formula; space group; system; functional; remark; surface energy per unit area [J m⁻²]; experimental value
PtCu3(100); P2/m; film thickness 8.4 Å; r²SCAN; doubtful: it includes the strain energy of another functional's geometry; 2.04; -
FeB; Pnma; (001) surface, 4.0 Å film; GGA-PBEsol; -; 3.23; -
marcasite FeTe2; Pnnm; (010) surface, 6.2 Å film; GGA-PBEsol; -; 1.04; -
Y3Si2I(11-20); P-3m1; film thickness 6.2 Å; GGA-PBEsol; -; 1.28; -
RuCoSi2; P21; (100) surface, 13.7 Å film; PET-OMat-S (machine-learned potential); -; 2.41; -
Co; Fm-3m; (111) surface, 22.0 Å film; CHGNet 0.3.0 (machine-learned potential); -; 1.34; Co (Fm-3m): mean surface energy 2.282 J/m² (high temperature, near melting point)
body-centered cubic Mo(110); -; film thickness 8.9 Å; GGA-PBE; -; 2.86; Mo (bcc, Im-3m): mean surface energy 2.2 J/m²
HfTaC2; R-3m; (10-10) surface, 5.5 Å film; SevenNet-l3i5 (machine-learned potential); -; 3.47; -
K5Cl3Br2(100); Immm; film thickness 6.7 Å; GGA-PBEsol; -; 0.27; -
C40 VSi2(0001); -; film thickness 8.5 Å; r²SCAN; doubtful: it includes the strain energy of another functional's geometry; 2.10; -
LiLaBi2; P4/nmm; (100) surface, 9.1 Å film; PET-OMat-S (machine-learned potential); -; 0.71; -
SnPbSTe(010); Cm; film thickness 8.8 Å; GGA-PBE; -; 0.17; -
CsBiF6(11-20); R-3; film thickness 12.4 Å; r²SCAN+rVV10; doubtful: it includes the strain energy of another functional's geometry; 0.17; -
β-Ga2O3(100); C2/m; film thickness 17.9 Å; MACE-MPA-0+D3(BJ) (machine-learned potential); -; 0.73; -
marcasite-type RuSb2(010); -; film thickness 13.3 Å; LDA; doubtful: it includes the strain energy of another functional's geometry; 1.50; -
Ba2ZnO3(001); C2/c; film thickness 18.7 Å; MACE-MPA-0 (machine-learned potential); -; 0.71; -
Ni(001); Fm-3m; film thickness 8.7 Å; PW91; doubtful: it includes the strain energy of another functional's geometry; 2.22; Ni (Fm-3m): mean surface energy 1.82 J/m²
AlB2P2Sb(11-20); P3m1; film thickness 7.2 Å; SevenNet-0 (machine-learned potential); -; 0.49; -
Na4AgCl5; Immm; (100) surface, 6.0 Å film; GGA-PBE; -; 0.32; -
orthorhombic NiGe(100); -; film thickness 5.3 Å; r²SCAN+rVV10; -; 2.02; -
InAlNSb(11-20); P3m1; film thickness 3.9 Å; PET-OMAD-S (machine-learned potential); -; 0.23; -
Mg2Cd2HgTeSe4(100); C2; film thickness 14.5 Å; optB88-vdW; doubtful: it includes the strain energy of another functional's geometry; 0.79; -
Ta3B4(010); Immm; film thickness 8.2 Å; GGA-PBEsol; -; 4.06; -
Pt2GeSi; Pmc21; (010) surface, 6.0 Å film; r²SCAN; doubtful: it includes the strain energy of another functional's geometry; 1.80; -